Simulation summary

We ran DFT-PBEsol on AgZnGaS3 (Cm) and found that its elastic Debye temperature is 292.3 K.